r²SCAN gives CuAl<sub>3</sub>Se<sub>5</sub> (P1) a rms displacement at 298 K (Cu, a) of 0.134 Å, a rms displacement at 298 K (Cu, b) of 0.128 Å, a rms displacement at 298 K (Cu, c) of 0.141 Å, a rms displacement at 298 K (Al, a) of 0.099 Å, a rms displacement at 298 K (Al, b) of 0.098 Å and a rms displacement at 298 K (Al, c) of 0.100 Å.

r2SCAN+rVV10 predicts that MgGeF4 (C2) has a rms displacement at 298 K (Mg, a) of 0.120 Å, a rms displacement at 298 K (Mg, b) of 0.102 Å, a rms displacement at 298 K (Mg, c) of 0.104 Å, a rms displacement at 298 K (Ge, a) of 0.109 Å, a rms displacement at 298 K (Ge, b) of 0.145 Å and a rms displacement at 298 K (Ge, c) of 0.120 Å.

r²SCAN gives CuIn<sub>2</sub>SeS<sub>3</sub> (P1) a rms displacement at 298 K (Cu, a) of 0.127 Å, a rms displacement at 298 K (Cu, b) of 0.144 Å, a rms displacement at 298 K (Cu, c) of 0.131 Å, a rms displacement at 298 K (In, a) of 0.127 Å, a rms displacement at 298 K (In, b) of 0.131 Å and a rms displacement at 298 K (In, c) of 0.121 Å.

r²SCAN predicts that 8H-SiC (P63mc) has a rms displacement at 298 K (Si, c) of 0.049 Å.

r²SCAN gives BaCu(SeO<sub>3</sub>)<sub>2</sub> (C2/c) a rms displacement at 298 K (Se, a) of 0.123 Å, a rms displacement at 298 K (Se, b) of 0.103 Å, a rms displacement at 298 K (Se, c) of 0.101 Å, a rms displacement at 298 K (O, a) of 0.164 Å, a rms displacement at 298 K (O, b) of 0.128 Å and a rms displacement at 298 K (O, c) of 0.119 Å.

r2SCAN+rVV10 predicts that AgTa<sub>2</sub>F<sub>12</sub> (P-1) has a rms displacement at 298 K (F, a) of 0.165 Å, a rms displacement at 298 K (F, b) of 0.159 Å and a rms displacement at 298 K (F, c) of 0.163 Å.

r²SCAN predicts that Cu<sub>2</sub>FeInS<sub>4</sub> (I-42m) has a rms displacement at 298 K (S, c) of 0.097 Å and a rms displacement at 298 K (S, perpendicular to c) of 0.100 Å.

r2SCAN+rVV10 gives SnO2Se2Cl8 (C2/c) a rms displacement at 298 K (Se, a) of 0.161 Å, a rms displacement at 298 K (Se, b) of 0.152 Å, a rms displacement at 298 K (Se, c) of 0.162 Å, a rms displacement at 298 K (Cl, a) of 0.202 Å, a rms displacement at 298 K (Cl, b) of 0.193 Å and a rms displacement at 298 K (Cl, c) of 0.200 Å.

r²SCAN gives Ga<sub>3</sub>SiCN<sub>3</sub> (Pm) a rms displacement at 298 K (C, a) of 0.059 Å, a rms displacement at 298 K (C, b) of 0.056 Å, a rms displacement at 298 K (C, c) of 0.059 Å, a rms displacement at 298 K (N, a) of 0.058 Å, a rms displacement at 298 K (N, b) of 0.060 Å and a rms displacement at 298 K (N, c) of 0.059 Å.

r²SCAN gives GeO (P2<sub>1</sub>2<sub>1</sub>2<sub>1</sub>) a rms displacement at 298 K (Ge, a) of 0.105 Å, a rms displacement at 298 K (Ge, b) of 0.113 Å, a rms displacement at 298 K (Ge, c) of 0.093 Å, a rms displacement at 298 K (O, a) of 0.118 Å, a rms displacement at 298 K (O, b) of 0.114 Å and a rms displacement at 298 K (O, c) of 0.098 Å.

r²SCAN gives Ba3SrN2F2 (Cm) a rms displacement at 298 K (N, a) of 0.128 Å, a rms displacement at 298 K (N, b) of 0.111 Å, a rms displacement at 298 K (N, c) of 0.115 Å, a rms displacement at 298 K (F, a) of 0.133 Å, a rms displacement at 298 K (F, b) of 0.155 Å and a rms displacement at 298 K (F, c) of 0.150 Å.

r2SCAN+rVV10 gives BaAg2SiSe2S2 (C2) a rms displacement at 298 K (Ag, a) of 0.195 Å, a rms displacement at 298 K (Ag, b) of 0.162 Å, a rms displacement at 298 K (Ag, c) of 0.134 Å, a rms displacement at 298 K (Ba, a) of 0.109 Å, a rms displacement at 298 K (Ba, b) of 0.113 Å and a rms displacement at 298 K (Ba, c) of 0.124 Å.

r2SCAN+rVV10 gives MgCd<sub>4</sub>Se<sub>5</sub> (I-4) a rms displacement at 298 K (Mg, c) of 0.133 Å, a rms displacement at 298 K (Mg, perpendicular to c) of 0.131 Å, a rms displacement at 298 K (Cd, c) of 0.146 Å, a rms displacement at 298 K (Cd, perpendicular to c) of 0.145 Å, a rms displacement at 298 K (Se, c) of 0.127 Å and a rms displacement at 298 K (Se, perpendicular to c) of 0.126 Å.

r2SCAN+U predicts that CaMo<sub>3</sub>(BO<sub>3</sub>)<sub>4</sub> (C2) has a rms displacement at 298 K (Ca, a) of 0.098 Å, a rms displacement at 298 K (Ca, b) of 0.090 Å, a rms displacement at 298 K (Ca, c) of 0.091 Å, a rms displacement at 298 K (Mo, a) of 0.062 Å, a rms displacement at 298 K (Mo, b) of 0.057 Å and a rms displacement at 298 K (Mo, c) of 0.059 Å.

r²SCAN gives GaNbO<sub>4</sub> (Pnc2) a rms displacement at 298 K (O, a) of 0.071 Å, a rms displacement at 298 K (O, b) of 0.074 Å and a rms displacement at 298 K (O, c) of 0.075 Å.

r2SCAN+rVV10 predicts that MnIn<sub>2</sub>Se<sub>3</sub>S (P1) has a rms displacement at 298 K (Mn, a) of 0.126 Å, a rms displacement at 298 K (Mn, b) of 0.123 Å, a rms displacement at 298 K (Mn, c) of 0.128 Å, a rms displacement at 298 K (In, a) of 0.124 Å, a rms displacement at 298 K (In, b) of 0.125 Å and a rms displacement at 298 K (In, c) of 0.119 Å.

r²SCAN gives Cu2MgSiSe2S2 (C2) a rms displacement at 298 K (Si, a) of 0.086 Å, a rms displacement at 298 K (Si, b) of 0.088 Å, a rms displacement at 298 K (Si, c) of 0.088 Å, a rms displacement at 298 K (Se, a) of 0.102 Å, a rms displacement at 298 K (Se, b) of 0.098 Å and a rms displacement at 298 K (Se, c) of 0.096 Å.

r²SCAN predicts that Ag<sub>6</sub>SbAsS<sub>6</sub> (R3) has a rms displacement at 298 K (S, c) of 0.176 Å and a rms displacement at 298 K (S, perpendicular to c) of 0.141 Å.

r2SCAN+rVV10 gives BaSnS<sub>2</sub> (Pm) a rms displacement at 298 K (S, a) of 0.120 Å, a rms displacement at 298 K (S, b) of 0.108 Å and a rms displacement at 298 K (S, c) of 0.103 Å.

r2SCAN+U predicts that Mn<sub>3</sub>FeO<sub>8</sub> (P6<sub>3</sub>mc) has a rms displacement at 298 K (Mn, c) of 0.064 Å, a rms displacement at 298 K (Mn, perpendicular to c) of 0.053 Å, a rms displacement at 298 K (Fe, c) of 0.058 Å, a rms displacement at 298 K (Fe, perpendicular to c) of 0.063 Å, a rms displacement at 298 K (O, c) of 0.073 Å and a rms displacement at 298 K (O, perpendicular to c) of 0.067 Å.

r²SCAN predicts that Ag<sub>2</sub>In<sub>2</sub>GeO<sub>6</sub> (C2/m) has a rms displacement at 298 K (Ge, a) of 0.063 Å, a rms displacement at 298 K (Ge, b) of 0.065 Å, a rms displacement at 298 K (Ge, c) of 0.082 Å, a rms displacement at 298 K (O, a) of 0.080 Å, a rms displacement at 298 K (O, b) of 0.081 Å and a rms displacement at 298 K (O, c) of 0.089 Å.

r2SCAN+rVV10 gives Ba<sub>2</sub>InAlSe<sub>5</sub> (Cmc2<sub>1</sub>) a rms displacement at 298 K (Al, a) of 0.102 Å, a rms displacement at 298 K (Al, b) of 0.117 Å, a rms displacement at 298 K (Al, c) of 0.110 Å, a rms displacement at 298 K (Se, a) of 0.107 Å, a rms displacement at 298 K (Se, b) of 0.131 Å and a rms displacement at 298 K (Se, c) of 0.111 Å.

r2SCAN+rVV10 gives In<sub>3</sub>AsP<sub>2</sub> (Cc) a rms displacement at 298 K (In, a) of 0.104 Å, a rms displacement at 298 K (In, b) of 0.104 Å, a rms displacement at 298 K (In, c) of 0.104 Å, a rms displacement at 298 K (As, a) of 0.098 Å, a rms displacement at 298 K (As, b) of 0.097 Å and a rms displacement at 298 K (As, c) of 0.099 Å.

r²SCAN predicts that Ca<sub>2</sub>CuRh<sub>3</sub>O<sub>8</sub> (Cm) has a rms displacement at 298 K (Rh, a) of 0.062 Å, a rms displacement at 298 K (Rh, b) of 0.061 Å, a rms displacement at 298 K (Rh, c) of 0.069 Å, a rms displacement at 298 K (O, a) of 0.081 Å, a rms displacement at 298 K (O, b) of 0.079 Å and a rms displacement at 298 K (O, c) of 0.084 Å.

r²SCAN predicts that ε-Ag2V4O11 (C2/m) has a rms displacement at 298 K (O, a) of 0.100 Å, a rms displacement at 298 K (O, b) of 0.099 Å and a rms displacement at 298 K (O, c) of 0.101 Å.

r2SCAN+rVV10 predicts that GeAsS (Pnna) has a rms displacement at 298 K (Ge, a) of 0.093 Å, a rms displacement at 298 K (Ge, b) of 0.093 Å, a rms displacement at 298 K (Ge, c) of 0.131 Å, a rms displacement at 298 K (As, a) of 0.102 Å, a rms displacement at 298 K (As, b) of 0.103 Å and a rms displacement at 298 K (As, c) of 0.121 Å.

r2SCAN+rVV10 gives Sb2OSe2 (C2/m) a rms displacement at 298 K (Se, a) of 0.111 Å, a rms displacement at 298 K (Se, b) of 0.105 Å and a rms displacement at 298 K (Se, c) of 0.113 Å.

r²SCAN predicts that NaVO<sub>2</sub>F<sub>2</sub> (P2<sub>1</sub>) has a rms displacement at 298 K (Na, a) of 0.131 Å, a rms displacement at 298 K (Na, b) of 0.110 Å, a rms displacement at 298 K (Na, c) of 0.123 Å, a rms displacement at 298 K (V, a) of 0.088 Å, a rms displacement at 298 K (V, b) of 0.075 Å and a rms displacement at 298 K (V, c) of 0.094 Å.

r2SCAN+rVV10 gives SrGeSe<sub>2</sub> (Pmc2<sub>1</sub>) a rms displacement at 298 K (Sr, a) of 0.093 Å, a rms displacement at 298 K (Sr, b) of 0.094 Å, a rms displacement at 298 K (Sr, c) of 0.116 Å, a rms displacement at 298 K (Ge, a) of 0.115 Å, a rms displacement at 298 K (Ge, b) of 0.119 Å and a rms displacement at 298 K (Ge, c) of 0.099 Å.

r2SCAN+rVV10 predicts that NiIn<sub>2</sub>Se<sub>4</sub> (P1) has a rms displacement at 298 K (Se, a) of 0.119 Å, a rms displacement at 298 K (Se, b) of 0.115 Å and a rms displacement at 298 K (Se, c) of 0.116 Å.

r2SCAN+U gives ZnMn<sub>2</sub>SnO<sub>6</sub> (R3) a rms displacement at 298 K (O, c) of 0.081 Å and a rms displacement at 298 K (O, perpendicular to c) of 0.074 Å.

r²SCAN predicts that KBiO<sub>2</sub> (C2/c) has a rms displacement at 298 K (K, a) of 0.126 Å, a rms displacement at 298 K (K, b) of 0.140 Å, a rms displacement at 298 K (K, c) of 0.114 Å, a rms displacement at 298 K (Bi, a) of 0.106 Å, a rms displacement at 298 K (Bi, b) of 0.118 Å and a rms displacement at 298 K (Bi, c) of 0.110 Å.